orthorhombic PtSi, uniaxial strain ∥ [001]: +2%, transverse dimensions constant; r2SCAN+SOC; electronic density of states near the Fermi level (within about 0.2 eV) 0.247 states/eV per atom; strain energy per atom 5.612 meV per atom; uniaxial normal stress (compression negative) 5.720 GPa
Ba2AuN [R-3m, rhombohedral]; MACE-MPA-0 (machine-learned potential); arithmetic mean of the Voigt and Reuss shear moduli 15.45 GPa; Young's modulus E in the Hill approximation 40.59 GPa; elastic constant C11 56.49 GPa; elastic constant C12 26.79 GPa; elastic constant C13 25.32 GPa; elastic constant C33 59.09 GPa
MoSnO4 [P213, cubic]; r2SCAN meta-GGA; cell volume per atom 16.4 Å³ per atom
HfTi2SiC4 [P3m1, trigonal], under biaxial strain of +0.8% in the (0001) plane; DD-RSH-CAM; theoretical VBM–CBM gap 1.34 eV